ωB97X-D3(BJ) gives gaseous ZrI3 (name: zirconium triiodide) a zero-point vibrational energy of 0.054 eV. r2SCAN on PBEsol geometries predicts that randomly placed C atoms on Si sites in WSi2 [I4/mmm] (3.2 per 100 lattice sites, or 5% of the Si sites) (remark: many defects may have changed form on relaxing) has a DOS at E_F of 0.12 states/(eV atom). HSE06 (partly with r2SCAN force constants) + T-matrix and Boltzmann transport predicts that arsenic on a lattice site in diamond-cubic germanium (charge state +1, free-carrier scattering neglected) (remark: the same calculation in r2SCAN missed its lab check on dopants that give free carriers) has a κ_L at 300 K with 1 × 10¹⁷ defects/cm³ of 66.5 W m-1 K-1, a lattice component of the thermal conductivity at 300 K with 1 × 10¹⁸ defects per cm³ of 66.5 W m-1 K-1, a lattice thermal conductivity κ_l (300 K, 1e19 defects/cm³) of 66.2 W m-1 K-1, a phononic thermal conductivity at 300 K with 1 × 10²⁰ defects per cubic centimeter of 63.8 W m-1 K-1 and a lattice thermal conductivity (LTC) with 1 × 10^21 defects/cm^3 at T = 300 K of 52.5 W m-1 K-1. DFT-r2SCAN predicts that polar o-Hf₀.₅Zr₀.₅O₂ with 12.5% of the cations replaced by Gd and 3.12% of the O sites left vacant as compensation (fully relaxed Hf₁₄Zr₁₄Gd₄O₆₂ supercell, one special quasi-random structure) (remark: not checked against measurements) has an ε_∞ (mean) of 4.73. DLPNO-CCSD(T)/CBS//B3LYP-D4 plus ωB97M-V/SMD solvation with no outer waters and a literature proton hydration energy gives the aqueous equilibrium [Ag(C6H5N3)(H2O)3]⁺ ⇌ [Ag(C6H4N3)(H2O)] + 2 H2O + H⁺ (ligand, in any protonation state: benzotriazole) (remark: the same calculation in ωB97M-V/SMD missed its lab check; the method's mean absolute error on like measurements is 4.4 log units; a structure keeps a stray imaginary mode) an acid dissociation constant (pKa) at 25 °C of -1.0. scalar-relativistic r2SCAN predicts that a neutral Al atom interacting with a neutral Cr atom in vacuum (lowest electronic state found, unrestricted calculation) has a net unpaired electron count at an internuclear distance of 1.3 Å of 3 and a net unpaired electron count at an internuclear distance of 2.4 Å of 5. DFT-HSE06 predicts that oxygen vacancy near the a-HfO₂/a-InGaZnO₄ interface (layer: amorphous InGaZnO₄, distance from interface 2: 0.9 Å, bonded atoms: 2 Ga + 1 Hf) (remark: one site in one model; one charge is only metastable; the glass itself may hold the carrier; a nearby site is lower; a lower state of another sort isn't counted; a lower structure may be missing; this method missed its lab check) has a (+2/0) charge transition level above the VBM of amorphous InGaZnO₄ of 3.55 eV, a CTL (+2/0) depth below the a-InGaZnO₄ CBM of -0.92 eV, a (+2/0) charge transition level above the VBM of amorphous HfO₂ of 3.01 eV and a CTL (+2/0) depth below the a-HfO₂ CBM of 2.54 eV. DFT-r2SCAN gives a Zn atom (bonded to 4 O; 2.83 Å from the defect) at interstitial H (charge +1; as a hydroxyl; nearest metals In at 2.5 Å, Zn at 2.6 Å, Zn at 2.8 Å, Ga at 2.9 Å and Zn at 3.2 Å) in low-density amorphous InGaZnO₄ (5.53 g/cm³) (remark: not checked against measurements; a learned potential made the glass; without the cell's charged background, about 0.2 eV higher per unit of positive charge; with the core hole its sign may differ) a Zn 1s binding energy shift in the initial-state approximation, relative to the Zn mean in the pristine film of 0.12 eV and an initial-state Zn 1s core-level shift (CLS) from the same atom's binding energy in the pristine structure of 0.11 eV. ωB97M-V/SMD//B3LYP-D4 with no outer waters gives [Fe(C₂H₄O₇P₂)(H₂O)₄]²⁻ in aqueous solution (octahedral, quintet, ligand bound by 2 phosphoryl O, protonated at alcohol O; ligand, in any protonation state: 1-hydroxyethane-1,1-diphosphonate) a lowest Wiberg bond order from Fe to the ligand's phosphoryl O of 0.19, a highest Wiberg bond order from Fe to the ligand's phosphoryl O of 0.27, a smallest Fe–O(water) Wiberg bond index (WBI) of 0.13 and a highest Wiberg bond index (WBI) between Fe and a coordinated water molecule of 0.14. scalar-relativistic r2SCAN predicts that an isolated pair of neutral Ga and Hf atoms (lowest electronic state found) has an E_HOMO at R = 2.4 Å of -4.13 eV. B2GP-PLYP-D3(BJ)//ωB97X-D3(BJ) gives gaseous Mo(MeCp)(CO)2⁺ (triplet, cation of: dicarbonyl(methylcyclopentadienyl)molybdenum) (remark: the singlet is spin-contaminated, so the true gap may differ much; a ground state's spin is unsure) an electronic energy of the singlet state with respect to the triplet state of 0.00 eV. DFT-HSE06 predicts that Si on Hf's site next to a vacancy of O in HfZrO4 [Pc] (an ordered alloy, in its lowest form at each charge) (remark: not checked against measurements) has a V_rel (q = 0) of 5.1 Å³, a rate of change of formation energy with (001) in-plane biaxial tensile strain at charge 0 of -53 meV/% and a dE_f/dε (uniaxial stress ∥ [100], tensile ε > 0, q = 0) of -39 meV/%. PBEsol on r2SCAN geometries gives the recoil ejection of Si from the surface of clean Si(100) surface with the p(2×2) buckled-dimer reconstruction (kick along the outward normal to the Si atom, which has 3 Si-Si bonds to the surface and is outermost, 1.18 nm² cell at 0 K) (remark: the same calculation in r2SCAN missed its lab check on differences between elements' cohesive energies) a ΔE for removal of neutral Si to infinity (all atoms frozen) of 6.44 eV. r2SCAN+rVV10//rev-vdW-DF2 predicts that MoO(NH₂)(OH)* → MoO₂(NH₂)* + H* on the Mo/N-terminated β-Mo₂N(001) surface (remark: this method puts whole depositions too far uphill) has a reaction energy with each species adsorbed separately of -0.52 eV. DFT-HSE06 predicts that monoclinic (P21/c) ZrO2 with Ge on 3.12% of the cation sites (stress-free, one quasi-random Zr31GeO64 cell) (remark: not checked against measurements) has an ε_∞ (mean) of 4.50. r2SCAN+rVV10 gives a full inhibitor layer of 3-hexyne (bound by hexyne + H* → C6H11*) on amorphous SiO₂ surface bearing 4.1 OH groups per nm² (supercell area 1.45 nm², surface density 3.4 molecules per nm²) (remark: one patch of a glass that a learned potential made; the slab has a lower form; this layer may not form) a highest occupied Kohn-Sham eigenvalue of the slab, measured from the vacuum level of -4.95 eV and a lowest unoccupied eigenvalue of the slab, aligned to the vacuum level of -1.13 eV.